Calculated properties

Ge(100)-(2×1), with one OH and one H on each dimer, and every OH on the same side of the row, band of the bend of GeH bonded to three Ge (2 modes per cell) at the reacting site before the step O-H* + MoO2Cl2 → O-MoO2Cl* + HCl, 1.3 nm² cell by DFT (PBEsol) (remark: not checked against measurements; rough, from few k-points) -> IR band intensity per simulation cell (sum over both field directions parallel to the surface) 1100 km/mol
hexagonal GaN, substitutional silver on the gallium site (Ag_Ga), lowest-energy configuration for each charge state by hybrid DFT (HSE06) (remark: not checked against measurements) -> lowest of the three principal elastic dipole components, charge -2, Fermi level pinned to the VBM (positive = lattice dilation) 10.3 eV, second-largest principal value of the elastic dipole tensor Pij at q = -2 with the Fermi level at the valence band edge (positive sign for expansion) 10.3 eV, elastic dipole tensor, max. principal value (q = -2, EF at VBM, > 0 for expansion) 15.3 eV
Co substituting for Si at the (112)[1-10] symmetric tilt grain boundary in C11b MoSi2, 1.22 solute atoms per nm² by DFT (r2SCAN) -> shortest cobalt-silicon distance 2.20 Å, shortest cobalt-molybdenum distance 2.54 Å, Co solute Bader net charge -0.45 e, normal expansion relative to the clean grain boundary -0.04 Å
thermally driven ALD of iridium on the (111) face of Ir from successive pulses of Ir(C5H7O2)(CO)2, O2 and NH3, doses: 10 Pa for 2 s then 100 Pa for 10 s then 100 Pa for 10 s, with 5 s purges, acac: acetylacetonate by a mean-field microkinetic model on optB88-vdW//rev-vdW-DF2 (worse than guessing on published processes) (remark: this model missed its lab check; the model has no sink for the precursor's carbon, so any that stays limits growth) -> low-temperature edge of the ALD window for temperatures scanned from 50 to 400 °C 225 °C
the gas-phase dissociative ionization e⁻ + SiHCl2I → SiHCl2 + I⁺ + 2 e⁻ by PBE0-D3(BJ)//ωB97X-D3(BJ) (remark: not checked against measurements) -> Eth (thermochemical, 0 K) 13.47 eV
gas-phase reaction ZrEt(NMe2)3 → ZrEt(NMe2)2 + NMe2 by ωB97M-V//PBE0-D3(BJ) (remark: not checked against measurements) -> bond dissociation enthalpy at 298 K 380.8 kJ/mol, ΔG_rxn at 298 K and 1 bar 324 kJ/mol, ΔG_rxn at 500 K and 1 bar 284 kJ/mol, ΔG_rxn at 700 K and 1 bar 245 kJ/mol
W (110), bare, reaction HfCp(OMe)3 → Hf(C5H5)(OMe)2* + OMe* (HfCp(OMe)3 = (cyclopentadienyl)trimethoxohafnium) at a full inhibitor layer of butanethiol (bound by BuSH → C4H9* + S* + ½ H2; 2.7 per nm²), A = 1.48 nm² per cell by r2SCAN+rVV10 (remark: not checked against measurements; the inhibitors move aside, over an unknown barrier) -> reaction energy with the products still adsorbed, referenced to the separated reactants 0.36 eV
initially bare Cu(111), after adsorbing 13.7 H per nm², reaction 1/2 H2(g) → H(surface), 0.66 nm² cell by r2SCAN+rVV10 (remark: this method missed its lab check) -> average ΔE of reaction over the coverage range from zero to the present coverage -0.33 eV, mean energy of reaction for raising the coverage from 9.1 per nm² to this value -0.27 eV
amorphous HfO2 with 6.7 OH per nm², reaction [C2H5O]* + HfCl4 → Cl* + [C2H5O]HfCl3 at a full inhibitor layer of ethanol (bound by EtOH + OH* → C2H5O* + H2O; 5.9 per nm²), less one molecule per cell,, 1.19 nm² cell, gas at 10 Pa by transition-state theory on rev-vdW-DF2//r2SCAN+rVV10 (remark: not checked against measurements; in the adsorbed product the ligand only bridges to the surface; one patch of a glass that a learned potential made; the separated products may be too high; with estimated vibrations) -> EA (Arrhenius) for volatile product desorption at 250 °C 0.74 eV, log10(k_des/s⁻¹) of the gaseous product at 250 °C 12.9
an isolated pair of neutral Mg and Bi atoms, lowest electronic state found, head-on collision, by centre-of-mass energy by scalar-relativistic Hartree-Fock (remark: not checked against measurements; lacks spin-orbit coupling, which matters here) -> minimum internuclear distance at a collision energy of 1 eV 2.380 Å, minimum internuclear distance at a collision energy of 3 eV 2.110 Å, minimum internuclear distance at a collision energy of 10 eV 1.731 Å, minimum internuclear distance at a collision energy of 30 eV 1.392 Å, minimum internuclear distance at a collision energy of 100 eV 1.070 Å
α-cristobalite SiO2(101) with a single-silanol density of 4.9 nm⁻², band of the symmetric N-H stretch of NH2 bonded to Hf (one mode per cell) at the reacting site after the step O-HfCl3* + NH3 → O-HfCl2(NH2)* + HCl (earlier: HfCl4 binds at O-H and loses Cl as HCl), in-plane cell area of 1.6 nm² by r2SCAN+rVV10 (remark: not checked against measurements; the product may have lower forms) -> out-of-plane IR intensity per cell 1.6 km/mol
monoclinic As2Se3, substitutional tin on the selenium site (Sn_Se), occupying the 4e lattice site, which has 2 arsenic nearest neighbours at 2.41 Å on average, with atoms exchanged with the pure elemental phases by r2SCAN+rVV10 with HSE06 band edges (remark: not checked against measurements) -> formation energy ΔEf with the Fermi level at the center of the bandgap 1.21 eV, most stable charge state with the Fermi level at midgap 0.00 e
gas-phase reaction MoCl5 + Si(OH)(NH2)3 → Mo(OSi(NH2)3)Cl4 + HCl, second reactant: a molecular model of a silanol on nitride; surface modeled: silicon nitride by PBE0-D3(BJ)//ωB97X-D3(BJ) (remark: not checked against measurements) -> heat of reaction ΔH at 298 K -59.5 kJ/mol
an isolated pair of neutral N and I atoms, lowest electronic state found, head-on collision, by centre-of-mass energy by scalar-relativistic CCSD(T) (remark: not checked against measurements) -> minimum internuclear distance at a collision energy of 1000 eV 0.4587 Å, minimum internuclear distance at a collision energy of 3000 eV 0.2924 Å
organosilicate glass (SiCOH) with one methyl group to each Si (modelled as Si22C22O33H66), reaction Si-CH3 + HCl → Si-Cl + CH4 of one molecule with one Si-CH3 bond, at one 1.84 Å bond picked for a low transition state, with the attacked Si bonded to 3 O and 1 C, and the leaving C to 3 H and 1 Si at angles of 111°, 111° and 112° to the bond by r2SCAN+rVV10 (remark: barely checked against measurements; the glass is a bond-switching model; probably about 0.2 eV too low, to judge by coupled cluster on molecules) -> E(TS) − E(free molecule) − E(empty glass) 1.19 eV, activation barrier ΔE‡ referenced to the molecule's most stable precursor state at the bond 1.68 eV
bare NiSi(010), in the setting Pnma, whose b is the shortest axis, N atom (bonded to 2 C and Si, and to Si of the surface) of intact adsorbed SiH3(NiPr2), coverage 0.89 per nm² by RPBE ΔSCF on r2SCAN+rVV10 geometries (remark: not checked against measurements; the thin slab distorts; the surface is metastable, as it has a lower form) -> N 1s core-level shift (CLS) referenced to N coordinated by 2 C and Si in gas-phase SiH3(NiPr2), aligned to the vacuum level by adding the adsorbate-free surface's work function 0.27 eV
h-AlN (layers fixed flat) with 8.33% Y on the cation sublattice in fully substituted c-axis columns, σ = 0, Al44Y4N48 supercell by HSE06 on r2SCAN+rVV10 geometries (remark: not checked against measurements) -> valence band edge relative to the wurtzite VBM, with levels aligned at the anions 1.44 eV, conduction band minimum relative to that of the wurtzite phase, anion-aligned 0.13 eV
p(2×1)-O/Mo(110) (0.5 ML, threefold hollow), surface Mo atom (bonded to O and 10 Mo, and to N of the adsorbate; 1.0 Å below the adsorbate-free surface's top heavy atom) beside intact adsorbed BuNH2, coverage 0.89 × 10¹⁴ cm⁻² by RPBE ΔSCF on r2SCAN+rVV10 geometries (remark: its lab check passed, but had no case like this) -> Mo 3d5/2 core-level binding energy relative to EF (calibrated against one experimental peak) 228.09 eV, Mo 3d5/2 chemical shift referenced to the substrate's own Mo 3d5/2 line 0.19 eV
an O vacancy in amorphous Ga-Zn oxide (Ga:Zn = 1:5), mean over sites by DD-PBE0 (remark: a learned potential made the glass; not checked against measurements; in r2SCAN it would probably ionise first at most sites; a larger cell would probably lower r2SCAN's barrier at most sites) -> minimum single-hop barrier for vacancy migration, q = 0 1.77 eV
gas-phase dissociative ionization e⁻ + CuCp(PMe3) → Cu(PMe3) + Cp⁺ + 2 e⁻ by ωB97M-V//ωB97X-D3(BJ) (remark: not checked against measurements) -> Eth (thermochemical, 0 K) 12.04 eV
CoSi2(111) (bare, Si-Co-Si termination), C atom (bonded to 2 H, O and C; one of 4 alike) of intact adsorbed Si(OEt)4, coverage 0.91 × 10¹⁴ cm⁻² by r2SCAN ΔSCF on r2SCAN+rVV10 geometries (remark: not checked against measurements) -> core-level C 1s binding-energy shift (relative to C bonded to 2 H, O and C in gaseous Si(OEt)4, after adding the adsorbate-free surface's work function) -0.30 eV, initial-state part of the C 1s shift (relative to C bonded to 2 H, O and C in gaseous Si(OEt)4, after adding the adsorbate-free surface's work function) 1.99 eV, final-state (screening) part of the C 1s shift (relative to C bonded to 2 H, O and C in gaseous Si(OEt)4, after adding the adsorbate-free surface's work function) -2.29 eV
beta-Ga2O3 in C2/m, monoclinic, substitutional chromium on the gallium site (Cr_Ga), charge +2, spin 1/2, on the Ga site with 4 O at a mean 1.84 Å, about Cs symmetry, nucleus: Ga with 6 O at 1.91 to 2.14 Å, 3.4 Å from the atom with the most spin, mean of 2 alike by hybrid DFT (HSE06) (remark: the isotropic part lacks core polarization) -> smallest-magnitude principal value of the ⁶⁹Ga hyperfine tensor 8.33 MHz, ⁶⁹Ga principal hyperfine coupling constant (second largest in magnitude) 8.54 MHz, ⁶⁹Ga A-tensor eigenvalue of largest magnitude 9.79 MHz
gaseous SnF4(OMe2), name: (dimethyl ether)tetrafluorotin by ωB97X-D3(BJ) -> Hirshfeld charge on Sn 0.83 e, q_Hirshfeld per F atom -0.28 e, Hirshfeld charge on the dimethyl ether ligand 0.27 e
La-doped wurtzite GaN with La on 8.33% of cation sites, uniform switching path through layered-hexagonal, (0001) film, ε_biax = +2%, one quasirandom Ga44La4N48 cell by DFT (r2SCAN) (remark: not checked against measurements) -> polarisation switching barrier 427.8 meV per formula unit, energy offset of the reversed-polarization state from the starting state, without dopant migration 1.3 meV per formula unit, spontaneous polarization Ps (half the switched charge along c) 118.4 μC cm⁻²
BPSG (Si28B6P4O75 model, Si:B:P = 14:3:2), reaction P-O + H2O → P-OH + H-O of one molecule with one P-O bond, one scissile bond (1.58 Å, chosen for a low TS), attacked P center bound to 4 O, leaving-group O to 1 P and 1 Si at 131° to the scissile bond by r2SCAN on r2SCAN+rVV10 geometries (remark: barely checked against measurements; the glass is a bond-switching model; other bonds change too; probably about 0.2 eV too low, to judge by coupled cluster on molecules; the highest of 3 saddles; the H passes by way of another atom; a higher saddle may lie on the way) -> E(TS) − E(free molecule) − E(empty glass) 0.88 eV
ordered Hf0.5Zr0.5O2 in Pc, monoclinic, substitutional aluminum on the hafnium site paired with a vacancy on the oxygen sublattice (Al_Hf–V_O), polar orthorhombic phase, Hf and Zr in alternate (001) planes, charge 0, spin 1/2, on the O site with 2 Hf and 2 Zr at a mean 2.19 Å, about C1 symmetry, nucleus: Zr with 6 O at 2.03 to 2.26 Å, 3.52 Å from the atom with the most spin by r2SCAN on HSE06 geometries (remark: hardly checked against measurements for such a metal; the orbital term is left out, and may be large; the isotropic part lacks core polarization; in a test radical the isotropic part was over 25% off the all-electron value) -> Zr-91 spin-dipolar hyperfine constant A_dip (A∥ = A_iso + 2A_dip) -12.5 MHz
aqueous-phase scission of the germanium–oxygen bond in GeH2(SiH3)-OH (a molecular model for SiGe) by the F⁻ ion, associative attack at 1 molar etchant, with 3 more water molecules included explicitly by ωB97M-V/C-PCM//B3LYP-D4 (remark: this method missed its lab check; the change with temperature is unreliable; rough, as its top isn't a saddle) -> log10(k_Eyring/s⁻¹) per bond at 80 °C with 1 mol/L etchant -1.3
amorphous Si3N4 with 4.3 NH2 and 4.3 NH per nm², surface N atom (bonded to 3 Si, and to Zr of the adsorbate; 1.5 Å below the adsorbate-free surface's top heavy atom) beside intact adsorbed ZrCl4, coverage 0.86 per nm² by r2SCAN+rVV10 (remark: one small patch, and a learned potential made the glass; the surface is metastable, as it has a lower form) -> N-Si bond length (min) 1.79 Å, longest N-Si bond distance 1.85 Å, N–Zr bond length to the adsorbate 2.34 Å
amorphous InGaZnO_x (In/Ga/Zn molar ratio 3/2/1), O atom (neighbours Ga at 1.81 Å (which has 4 O), In at 2.15 Å (6 O), In at 2.16 Å (4 O); 2.86 Å from the defect) at an O vacancy holding one H (charge -1; as H on metal; the missing O was bonded to 2 In, 1 Ga and 1 Zn; nearest metals Ga at 2.1 Å, In at 2.1 Å, Zn at 2.4 Å, In at 2.5 Å and In at 3.6 Å) by DFT (r2SCAN) (remark: not checked against measurements; a learned potential made the glass; metals trap two of the electrons, and in HSE06 such forms are almost never as stable as charge +1; includes a lasting rearrangement of the glass; without the cell's charged background, about 0.2 eV higher per unit of positive charge; with the core hole its sign may differ) -> initial-state O 1s core-level binding energy shift relative to the O average in the defect-free film -0.58 eV, initial-state contribution to the O 1s binding energy shift, referenced to the same atom with no defect present -0.71 eV
AlHI2* → AlI2* + H* on Al/Ir-terminated IrAl(110) by optB88-vdW//rev-vdW-DF2 (remark: the same calculation in rev-vdW-DF2 missed its lab check; a bond is so stretched that an adsorbate may be little more than its pieces) -> forward barrier Ea,fwd, referenced to the adsorbed reactant 0.21 eV
periclase (MgO), substitutional mercury on the magnesium site (Hg_Mg), lowest-energy configuration for each charge state by hybrid DFT (HSE06) (remark: not checked against measurements) -> defect relaxation volume in charge state +2 at EF = E_VBM 11.3 Å³, relaxation volume in charge state +2 with the Fermi level at the conduction band minimum 32.0 Å³
C–Au pair (neutral atoms, isolated), lowest state found, impact parameter b = 0, vs. Ecm by scalar-relativistic Hartree-Fock (remark: not checked against measurements) -> minimum internuclear distance at a collision energy of 3 eV 1.498 Å, minimum internuclear distance at a collision energy of 10 eV 1.300 Å, minimum internuclear distance at a collision energy of 30 eV 1.091 Å, minimum internuclear distance at a collision energy of 100 eV 0.859 Å, minimum internuclear distance at a collision energy of 300 eV 0.660 Å, minimum internuclear distance at a collision energy of 1000 eV 0.4527 Å